Simulation summary

| Formula | Symmetry | Case | Theory | Remark | Result |
|---|---|---|---|---|---|
| amorphous phase of In-Ga-Zn-O with 4:2:3 cation stoichiometry | - | In atom (with a share of the trapped electrons; neighbours O at 2.13, 2.13 and 2.26 Å; nearest metal In at 2.81 Å; 1.49 Å from the defect) at an O vacancy (charge 0; the missing O was bonded to 3 In; nearest metals In at 1.5 Å, In at 2.1 Å, In at 2.5 Å, Zn at 2.8 Å and Zn at 3.3 Å) | HSE06 on r2SCAN geometries | such values missed their lab check, which had only other elements; a learned potential made the glass | ¹¹⁵In NMR quadrupolar coupling parameter C_Q 286 MHz; η (EFG) 0.42 |
| the transition state of the gas-phase oxidative addition NiCl2 + Si2H6 → Ni(SiH3)2Cl2 | - | singlet path | ωB97X-D3(BJ) | spin-contaminated | d(Si–Si) of the breaking bond 2.49 Å; Mayer bond index of the cleaving Si–Si bond 0.58; distance between the Ni and Si atoms of the bond being made 2.35 Å |
| V_Ga at a (21-30) 180° domain wall in wurtzite GaN | - | kinked IDB*, kink spacing 2½ cells, migrating by kink motion, charge state -3, one defect per 87 Å² of wall | r2SCAN+rVV10 | not checked against measurements | DW migration barrier, defect-free, same wall area 1.138 eV |
| elementary step Al(CH3)3Br* + * → Al(CH3)2Br* + CH3* on Mo(321) | - | - | harmonic transition-state theory on RPBE//rev-vdW-DF2 | the saddle is mainly another motion than the bond's breaking | log10 of the forward rate coefficient in s⁻¹ at 200 °C 10.3; log10 of the forward rate coefficient in s⁻¹ at 300 °C 10.7; log10 of the forward rate coefficient in s⁻¹ at 400 °C 10.9; log₁₀(k_−1/s⁻¹), reverse step, per site with θ = 1 for each reacting adsorbate, T = 300 °C 0.5 |
| lead-doped tetragonal Hf0.5Zr0.5O2 (space group P42/nmc) with Pb on 6.25% of its cation sites and compensating vacancies on 3.12% of its O sites | - | stress-free, Hf15Zr15Pb2O62 SQS supercell, one configuration | r2SCAN+rVV10 | the tetragonal cell is distorted, and is tetragonal only on average | ECN of O 3.4; d_mean(O), bond length 2.146 Å |
| InGaZnO4 | P2/m | N on O's site, Ga and Zn ordered in rows, charge +4, C1 symmetry, local vibrational mode: the highest of 3 found about its light atoms | PBEsol at r2SCAN's lattice | its lab check passed, but had no case like this; further local modes may be missing | vibrational frequency in the harmonic approximation 1093 cm^-1 |
| Sn_Nb in the outermost atomic layer of Nb(110) | - | - | rev-vdW-DF2 | this method missed its lab check on pure metals | ΔE_sub for host + α-Sn(s) → Sn-substituted host + Nb(s) -1.63 eV; solute segregation energy (zero at the corresponding site 4.6 Å deep, negative where this site is more stable) -0.94 eV |
| a parallel bilayer of MoS2 in AbA BcB stacking | - | under a vertical pressure of 4 GPa, sites lettered from the bottom, anions in capitals | r2SCAN+rVV10 | not checked against measurements | interlayer electron transfer (bottom to top) 3.79 ×10¹² cm⁻² |
| pyridine adsorbed on fluorinated monoclinic HfO2(001), with 7.6 bridging F per nm² | - | non-dissociative adsorption, θ = 0.95 nm⁻² | r2SCAN+rVV10 | one of several forms of this termination; the surface is metastable, as it has a lower form | surface deformation energy 0.30 eV; molecular deformation energy on adsorption 0.02 eV; interaction energy of the deformed adsorbate and surface -1.94 eV; E_ads,nl (nonlocal dispersion part of the adsorption energy) -0.38 eV |
| palladium (Pd) | #225 | 1/2[1-10](111) slip | r2SCAN meta-GGA | not checked against measurements | γus (normal relaxation only) 467 mJ/m²; normalized displacement at the GSFE curve maximum, with atoms relaxed only normal to the fault plane 0.5; τ_max (relaxed only along the normal) 5.98 GPa |
| 4-layer stack of BN in Ab Bc Cb Bc stacking | - | sites labeled bottom to top, uppercase for anions and lowercase for cations | optB86b-vdW | not checked against measurements | a (constrained to the monolayer lattice constant aML) 2.510 Å; interlayer binding energy per unit area per interface 25.21 meV Å⁻²; electrostatic potential step Δφ across the slab (vacuum above minus below) 143.8 mV; perpendicular 2D polarization P⊥ (positive from bottom to top) 1.273 pC/m |
| gas-phase reaction Hdmpd → dmpd + H | - | Hdmpd: 2,4-dimethyl-1,3-pentadiene, dmpd: 2,4-dimethylpentadienyl | ωB97M(2)//PBE0-D3(BJ) | not checked against measurements | molar reaction enthalpy at 298 K 354.0 kJ/mol |
| gas-phase dissociation InMe(OMe)2 → In(OMe)2 + CH3 | - | - | PBE0-D3(BJ)//ωB97X-D3(BJ) | not checked against measurements | BDE at 0 K 2.48 eV |
| beta-Si3N4 | P63/m | As on N's site, on the 6h site with 3 Si neighbours at a mean 1.74 Å, with the pure elements as reservoirs | HSE06 hybrid DFT | not checked against measurements | defect formation energy at mid-gap 5.95 eV; favoured charge state with the Fermi energy at the middle of the band gap 0.00 e; defect formation energy ΔHD,q (q = +2, EF = EV) 4.05 eV; defect formation energy ΔHD,q (q = 0, EF = EV) 5.95 eV; defect formation energy ΔHD,q (q = -2, EF = EV) 15.78 eV |
| hydroxylated MgO(111), with 13.1 bridging OH per nm² | - | etch step *Mg + *OH + HCl(g) → *Mg-Cl + H2O(g) (HCl turning OH into H2O), cell area 0.91 nm² | HSE06-D3(BJ)//r2SCAN+rVV10 | the saddle covers only a later part of the step; the saddle may be that of another motion | calculated thin-slab band gap including surface states at the transition state 3.49 eV |
| wurtzite GaN with Lu on 8.33% of the cation sites | - | (0001) film at +1% biaxial strain, one quasi-random Ga44Lu4N48 cell | DFT (PBEsol) | not checked against measurements | ε⊥^S (static, E ⊥ c) 10.70; εzz (static, z ∥ c) at constant strain 12.04 |
| bare TiN(100) slab | - | reaction [C4H9S]* + Mo(cht)(CO)3 → [C4H9S]Mo(cht)(CO)2* + CO (Mo(cht)(CO)3 = tricarbonyl(cycloheptatriene)molybdenum) at a full inhibitor layer of butanethiol (bound by BuSH → C4H9S* + ½ H2; 5.6 per nm²), surface cell area 1.78 nm², p = 10 Pa | transition-state theory on optB88-vdW//r2SCAN+rVV10 | not checked against measurements; from a constrained structure, not a true saddle; its electronic state is in doubt; the reference layer relaxed to a lower form; with estimated vibrations | activation energy of the reaction from the adsorbed state, from the local Arrhenius slope at 250 °C 5.37 eV; log10 of the forward rate constant from the adsorbed state (s⁻¹) at 250 °C -40.9 |
| C | Fd-3m | Ag on C's site, neutral, 3 unpaired electrons | PBEsol (partly with r2SCAN force constants) + T-matrix | not checked against measurements; leaves out scattering by the defect's spin or reorientation; from a small supercell, whose images affect the defect strongly | resonant frequency of phonon–defect scattering 5.3 THz |
| In-Ga-O in the amorphous phase (In:Ga at. ratio 1:5) | - | Ga atom (neighbours O at 1.89, 1.90, 1.96, 1.97 and 2.05 Å; nearest metal Ga at 2.89 Å), no defects, quench #1 | HSE06 ΔSCF on r2SCAN geometries | not checked against measurements; a learned potential made the glass | Ga 2p binding energy relative to the average for gallium in the defect-free film -0.03 eV |
| Mo_5 on the (101) surface of α-cristobalite SiO2 bearing 4.9 Cl atoms per nm² | - | most stable 3D or vertical isomer | r2SCAN+rVV10 | - | smallest Mo-Mo separation within the cluster 2.22 Å; nearest-neighbor distance to a surface O atom 2.51 Å; Bader charge transfer from the cluster to the support (positive when the cluster loses electrons) 0.22 e; Hirshfeld-partitioned net spin moment on the supported cluster 0.0 μ_B; binding energy of the cluster to the surface, relative to the free cluster in the same frozen geometry (positive if bound) 1.58 eV |
| α-tin(II) oxide | #129 | In on the Sn site, charge -1, atom: Sn with 4 O at 2.18 to 2.26 Å, 3.6 Å from the defect | PBEsol ΔSCF on r2SCAN geometries | such values missed their lab check, which had only other elements | change in tin 3d binding energy from its perfect-crystal value -0.25 eV |
| O-deficient site (V_O) with added N close to the a-Al2O3/a-InGaZn4O7 interface | - | at a depth of 2.2 Å in amorphous InGaZn4O7 from interface 1 | HSE06 hybrid DFT | one site in one model; this method missed its lab check | A_iso(14N) of the atom with the highest spin population, q = +1 20.4 MHz |
| clean Ru(0001) surface | - | C atom (in C6H6N; bonded to H and 2 C, and to Ru of the surface; C-C 1.43 to 1.44 Å, C-surface Ru 2.49 Å; one of 2 alike) of the adsorbed product of the step aniline → NHPh* + H* (aniline dissociates at a bond to H), θ = 0.99 nm⁻² | r2SCAN on r2SCAN+rVV10 geometries | the product may have lower forms | ground-state Bader charge of C -0.14 e; Bader charge on C in the core-hole state, including the charge of the hole -1.22 e; ΔN_Bader of the adsorbate (core-hole state minus ground state, overestimates charge transfer) 0.85 |
| Si-doped t-HfO2 (P42/nmc, 6.25% Si on cation sites) | - | on a (001) polar-phase template at -2% epitaxial strain, in its own energetically favored orientation, one Hf30Si2O64 quasirandom configuration | r2SCAN+rVV10 | the tetragonal cell is distorted, and is tetragonal only on average | average QTAIM atomic charge of Si 3.31 e; average QTAIM atomic charge of Hf 2.73 e; average QTAIM atomic charge of O -1.38 e |
| ZnEt2 adsorbed on bare monoclinic ZrO2(-111) | - | non-dissociative adsorption, θ = 0.75 nm⁻² | rev-vdW-DF2//r2SCAN+rVV10 | not checked against measurements | adsorption energy E_ads (negative = exothermic) -1.09 eV |
| clean W(110) surface | - | surface W atom (bonded to H and 10 W; level with the adsorbate-free surface's top heavy atom; one of 2 alike) beside reacted trisilylamine (split into H8NSi3 (on W) and H (on W)), θ = 0.88 nm⁻² | r2SCAN+rVV10 | other products may be lower | W–H bond length 2.05 Å; smallest bonded W–W distance 2.69 Å; largest bond length d(W–W) 3.17 Å |
| hafnium zirconate (HfZrO4) | #7 | Si on the Hf site complexed with Si on the Hf site, polar orthorhombic, layer-by-layer Hf/Zr ordering on (001), defect charge 0 | r2SCAN meta-GGA | such values missed their lab check, which had only other elements | Hf 4f EB(defective) − EB(pristine) in the initial-state picture for an atom 4.3 Å from the defect centre -0.37 eV; Zr 3d EB(defective) − EB(pristine) in the initial-state picture for an atom 4.9 Å from the defect centre 0.35 eV; Zr 3d EB(defective) − EB(pristine) in the initial-state picture for an atom 5.3 Å from the defect centre -0.38 eV |
| clean (0001) surface of ruthenium in comparison with amorphous SiO2 bearing 4.1 OH per square nanometer | - | initial uptake of tricarbonyl(1,3-cyclohexadiene)ruthenium after the inhibitor bis(dimethylamino)dimethylsilane (100 Pa; a layer with a one-molecule gap in each cell wherever it stays), p_precursor = 10 Pa | transition-state theory on optB88-vdW//r2SCAN+rVV10 (no better than guessing on published processes) | r2SCAN+rVV10 missed its lab check on sticking probabilities; first steps on ideal surfaces, not a film's selectivity; one patch of a glass that a learned potential made; the slab has a lower form; this approach missed its lab check on selectivity; uptake on Ru(0001) may be too high; uptake on SiO2 may be too high | log10 of the Ru(0001)/SiO2 uptake rate ratio at 350 °C 9.5 |
| SiC | P63mc | recoiling Si atom, 4H polytype, on one of the polytype's inequivalent sites, bonded to 4 C, 192-atom cell at 0 K, kicked about 3° off the line of one of its bonds, towards that neighbour, 3° from pointing at a bonded neighbour, 109° from the c axis, on a line that passes 0.1 Å from the C atom 1.9 Å ahead, one trajectory after a recoil of 22.6 eV | r2SCAN molecular dynamics | - | number of surviving C vacancies 0.00; number of surviving Si vacancies 0.00; final count of defect atoms (interstitials + shifted atoms + antisites) 1; number of same-species replacements 1; final PKA distance d_final from its starting site 0.2 Å |
| Al at the Cu Σ3 (111)[1-10] symmetric tilt GB (fcc) | - | 1 solute atom per 0.66 nm² | RPBE | only its sign in r2SCAN was checked against measurements | change in ideal work of separation per segregant atom, Rice-Wang thermodynamic model, segregant at its most favourable site on either fracture surface (negative if embrittling) -0.04 eV |
| reaction Cu(iPr-amd)* → Cu* + iPr-amd* on Al-terminated θ-CuAl2(001) | - | iPr-amd: N,N'-diisopropylacetamidinate | r2SCAN+rVV10//rev-vdW-DF2 | the same calculation in rev-vdW-DF2 missed its lab check; the saddle has no imaginary mode on a rigid slab | reaction barrier measured from the adsorbed reactant 0.74 eV; apparent activation energy relative to the gas-phase reactant -3.94 eV |
| (0001) surface of fluorinated α-Al2O3, 15.3 F atoms/nm² | - | ligand transfer F* + BCl3 → Cl* + BFCl2, which hands Cl to a top Al atom (originally bonded to 3 O and 3 F; already with 2 Cl in place of as many F), 1.37 nm² supercell | rev-vdW-DF2//r2SCAN+rVV10 | not checked against measurements; a state may be metastable | energy change of reaction at infinite separation of reactants and products, using the lowest-energy form of the surface found 0.80 eV |